First-principles data

Li3BrICl (Cc), +1.5% (100) biaxial strain by DFT (r2SCAN) => maximum first-shell Li–neighbour separation r_max 2.780 Å, strain along the (100) plane normal -1.100 %
Li3TaSe2Te2 (Cmm2), +1.5% uniaxial strain along [010] by DFT (r2SCAN) => maximum first-shell Li–neighbour separation r_max 3.290 Å, average transverse strain -0.405 %
Li3Cl2At (Imm2), +2.4% (001) biaxial strain by DFT (r2SCAN) => maximum first-shell Li–neighbour separation r_max 2.424 Å, strain along the (001) plane normal -4.548 %